Simulation summary

tetragonal Co3AlS4 [I-42m, no. 121]; PBEsol; N(E) within ~0.2 eV of EF 0.929 states/eV per atom; spin polarisation in the vicinity of the Fermi level -6.67 %; maximum local spin moment 0.964 μB
tetragonal Ta4Pt5Pd [P4/mmm, no. 123], +1.5% uniaxial strain parallel to [100]; PBEsol; N(E) within ~0.2 eV of EF 0.661 states/eV per atom; longitudinal stress in uniaxial tension (+) or compression (−) 4.649 GPa
cubic neptunium monosulfide (NpS) [Fm-3m, no. 225]; HSE06 (remark: doubtful: the cells may be in different spin or electronic states, so their differences needn't come from the stated change); N(E) within ~0.2 eV of EF 0.937 states/eV per atom; spin polarisation in the vicinity of the Fermi level 51.32 %; maximum local spin moment 3.490 μB [measured: ordered moment = 0.9 μB (for Np, 4.2 K)]
tetragonal NbFeBC [P4/nmm, no. 129]; HSE06; N(E) within ~0.2 eV of EF 0.208 states/eV per atom; spin polarisation in the vicinity of the Fermi level 2.34 %; maximum local spin moment 2.426 μB
BaRuGa6 [P4/mmm]; SG4; N(E) within ~0.2 eV of EF 0.433 states/eV per atom
orthorhombic TaNbW6 [Cmmm, no. 65]; LDA (VWN) (remark: doubtful); N(E) within ~0.2 eV of EF 0.352 states/eV per atom
Ag2AuSb4 [C2/m]; LDA (VWN); N(E) within ~0.2 eV of EF 0.489 states/eV per atom
UWN4 [P4/mmm]; HSE06; N(E) within ~0.2 eV of EF 0.128 states/eV per atom
PdAu3Ga6 [P3m1], at 16 GPa; r2SCAN; N(E) within ~0.2 eV of EF 0.256 states/eV per atom
hexagonal Mg7Zn [P-6m2, no. 187], -1% uniaxial strain parallel to [1-100]; PBEsol (remark: doubtful); N(E) within ~0.2 eV of EF 0.334 states/eV per atom
trigonal HfTiBr6 [P-31m, no. 162], (11-20) in-plane biaxial strain of +4.5%, no out-of-plane cell relaxation; r²SCAN+D3(BJ) (remark: doubtful: the run may have ended in a false, metastable or unconverged electronic or spin state); N(E) within ~0.2 eV of EF 0.746 states/eV per atom; spin polarisation in the vicinity of the Fermi level 76.57 %; maximum local spin moment 1.046 μB; strain energy Es 11.63 meV/atom; avg. in-plane stress (+ = tension) 1.336 GPa
tetragonal MgZr4N5 [I4/m, no. 87]; LDA (VWN); N(E) within ~0.2 eV of EF 0.227 states/eV per atom
tetragonal CaZnBiSb [I4/mmm, no. 139], -0.5% (100) biaxial strain; HSE06; N(E) within ~0.2 eV of EF 0.119 states/eV per atom; strain energy Es 0.307 meV/atom; avg. in-plane stress (+ = tension) -0.346 GPa
monoclinic Ru3Ni3Ge2Si2 [Cm, no. 8], +0.5% (010) biaxial strain; r2SCAN; N(E) within ~0.2 eV of EF 0.665 states/eV per atom; strain energy Es 0.463 meV/atom; avg. in-plane stress (+ = tension) 1.076 GPa
HfGe2 [Cmcm], +2% uniaxial strain along [001], other dimensions held; PBEsol; N(E) within ~0.2 eV of EF 0.284 states/eV per atom; strain energy Es 4.585 meV/atom; longitudinal stress in uniaxial tension (+) or compression (−) 4.250 GPa
orthorhombic In4SeS [Amm2, no. 38]; mBEEF; N(E) within ~0.2 eV of EF 0.219 states/eV per atom